formula & symmetry & case & method & remark & result \\
\hline
Ru(0001) surface with a monolayer of hydrogen adsorbed at fcc hollow sites & - & C atom (in a molecule with no bond to the surface; bonded to H, O and C) of intact adsorbed benzaldehyde, θ = 0.99 nm⁻² & PBEsol ΔSCF on r2SCAN+rVV10 geometries & not checked against measurements; a charge-transfer final state, so the main line may lie higher & core-level C 1s binding-energy shift (relative to C bonded to H, O and C in gaseous benzaldehyde, after adding the adsorbate-free surface's work function) -2.32 eV \\
m-ZrO$_2$ & - & La substitutional on Zr complexed with a Si substitutional on Zr (La$_{\mathrm{Zr}}$–Si$_{\mathrm{Zr}}$), charge 0, spin 1/2, about C1 symmetry, nucleus: Zr with 7 O at 2.08 to 2.27 Å, 2.27 Å from the atom with the most spin & r2SCAN on HSE06 geometries & a lower, rearranged state exists; the isotropic part is numerically unsure by about 3 MHz; the isotropic part lacks core polarization; in a test radical the isotropic part was over 25% off the all-electron value & isotropic ⁹¹Zr HFCC 9.52 MHz \\
aqueous cleavage of the Si-O bond of Si(OH)3-OC(O)CH3 (a cluster model of deposited SiO2) by acid hydrolysis with H3O⁺ & - & 3 added explicit waters, c(etchant) = 1 mol/L, along the associative path & r2SCAN-D4/SMD//B3LYP-D4 & this method missed its lab check; probably too high, as the hydronium must stay beside the bond & ΔG of the reactant complex vs. separated reactants (25 °C) 20.8 kJ/mol; free energy of the Si–O bond-forming transition state TS1 relative to the isolated reactants at 25 °C 56.2 kJ/mol; Gibbs free energy of the intermediate (adduct) relative to the separated reactants at 25 °C 41.4 kJ/mol; ΔG(separated reactants → TS2) for Si–O bond cleavage with transfer of hydrogen at 25 °C 44.3 kJ/mol; relative free energy of the product complex (PC) at 25 °C, with the sum of the isolated reactants set to zero 12.1 kJ/mol \\
bare β-Ga2O3(010) & - & surface Ga atom (bonded to 3 O, and to Cl of the adsorbate; 0.1 Å above the adsorbate-free surface's top heavy atom; one of 2 alike) beside the adsorbed product of the step TiCl4 → TiCl3* + Cl*, coverage 0.73 per nm² & r2SCAN ΔSCF on r2SCAN+rVV10 geometries & its lab check passed, but had no case like this; the surface is metastable, as it has a lower form; the product may have lower forms & Ga 2p3/2 binding energy shift relative to the substrate peak 0.08 eV; initial-state contribution to the Ga 2p3/2 core-level shift relative to the substrate peak 0.18 eV; final-state component of the Ga 2p3/2 CLS (referenced to the substrate line) -0.10 eV \\
Co(tmeda)Cl$_2$(ads) + SiH$_3$(ads) → Co(tmeda)Cl(ads) + SiH$_3$Cl(ads) on CoSi$_2$(111) with Si termination & - & tmeda: tetramethylethylenediamine & r2SCAN+rVV10//rev-vdW-DF2 & the same calculation in rev-vdW-DF2 missed its lab check; only an estimate, as no saddle converged; the top lies below the separated reactants or products & barrier height from the separately adsorbed reactants 0.27 eV \\
clean W(110) dosed with 14.2 F atoms per nm² & - & one impact of a neutral 25 eV Ar atom, incident along the normal, aimed at a point 0.1 Å from the middle of the widest gap between the top atoms, on a line that passes 1.92 Å from F 1.6 Å above the top and 1.74 Å from F 1.2 Å above the top, slab at 0 K, depths below the host's highest atom, negative above it & r2SCAN molecular dynamics & one trajectory, not a mean & potential energy gained by the system at time 40.9 fs 10.61 eV; potential energy gained by the system at time 51.5 fs 8.23 eV; potential energy gained by the system at time 61.9 fs 8.24 eV; potential energy gained by the system at time 71.9 fs 9.27 eV; potential energy gained by the system at time 81.7 fs 8.90 eV; potential energy gained by the system at time 91.6 fs 9.16 eV \\
reaction Si3H8* → SiH3SiH2* + SiH3* on Ni-terminated δ-Ni2Si(100) (axes b < a < c) precovered with 2.9 CH2CHCH2 per nm² & - & lateral cell area: 1.05 nm² & r2SCAN+rVV10//rev-vdW-DF2 & the same calculation in rev-vdW-DF2 missed its lab check on clean surfaces' barriers; the layer rearranges into a higher form than its reference, and a lower one may exist & apparent activation barrier, referenced to the gas-phase reactant -1.85 eV \\
monoclinic HfO$_2$ & P2$_1$/c & C substitutional on O complexed with a vacancy on the O sublattice (C$_{\mathrm{O}}$–V$_{\mathrm{O}}$), on O bonded to 3 Hf at 2.08 Å on average and O bonded to 3 Hf at 2.08 Å on average, magnetization 1 μB per cell at charge +3 and 0 μB per cell at charge +2, not the lowest-energy form at charge +2 & HISS & it has rearranged away from the named sites; one charge is never the lowest (negative U) & offset ΔQ of the potential energy curve minima for charge states +3 and +2 3.74 amu^½ Å; largest single-atom relaxation between charge states +3 and +2 0.21 Å \\
InP & - & Mg substitutional on In complexed with a vacancy on the P sublattice (Mg$_{\mathrm{In}}$–V$_{\mathrm{P}}$), charge +1, spin 1/2, about C3v symmetry, nucleus: P with 4 In at 2.55 to 2.56 Å, 6.31 Å from the atom with the most spin, mean of 6 alike & HSE & this charge is never the stable one; the isotropic part lacks core polarization & eigenvalue of A(³¹P) closest to zero 12.3 MHz; median-magnitude eigenvalue of A(³¹P) 12.7 MHz; largest-magnitude principal value of the ³¹P hyperfine tensor 16.1 MHz \\
Ni(111) step in which adsorbed Zn(Me-amd)(C$_2$H$_5$) loses C$_2$H$_5$, with Zn(Me-amd) and C$_2$H$_5$ both staying adsorbed & - & Me-amd: N,N'-dimethylacetamidinate & RPBE//rev-vdW-DF2 & this method puts whole depositions too far uphill & ΔE of reaction with adsorbates at infinite separation -0.26 eV \\
ligand-exchange intermediate for MoO$_2$F$_2$(g) + TiCl$_4$(g) → MoO$_2$ClF(g) + TiCl$_3$F(g) & - & singlet state, after bond formation but before bond cleavage & ωB97X-D3(BJ) & - & d(Ti–F) for the bond formed by the reaction 2.02 Å; Mayer bond order of the Ti–F bond formed in the reaction 0.35 \\
V_O near the SiO$_2$/GaN interface on the polar faces of GaN & - & 3.0 Å into the amorphous SiO2 from interface 1, the Ga face, (0001), of GaN against SiO2, total charge 0, reaction: among the atoms of Si-Si + a free H atom, a step that breaks Ga-O and forms Si-H & r²SCAN & one path at one site in one model; a more direct path may be much lower; the start was held apart, and is no minimum; a doubtful saddle; no saddle lies above both ends; only H's modes are counted; not checked against measurements & change in forward barrier height due to zero-point energy, for hydrogen 0.000 eV; zero-point vibrational energy (ZPVE) correction to the forward barrier height, deuterium case 0.000 eV; ZPE correction to the reverse activation energy (H) -0.018 eV; zero-point energy correction to the reverse barrier for deuterium -0.012 eV; reaction ZPE change, products minus reactants, with ¹H 0.018 eV; difference in zero-point energy between products and reactants, with deuterium 0.012 eV \\